{"formula": "bare C54-TiSi2(001) slab", "case": "reaction Ru(chd)(CO)3 → Ru(chd)(CO)2* + CO* (with further changes of bonds; Ru(chd)(CO)3 = tricarbonyl(1,3-cyclohexadiene)ruthenium), 1.57 nm² cell", "xc": "r2SCAN+rVV10", "remark": "other bonds change too; the slab has a lower form", "dTS(Ru–C) of the bond cleaved in the reaction [Å]": 2.83, "minimum possible magnitude of the transition state's imaginary frequency [1/cm]": 156, "zero-point correction to the activation energy measured from the separated reactants [eV]": -0.05}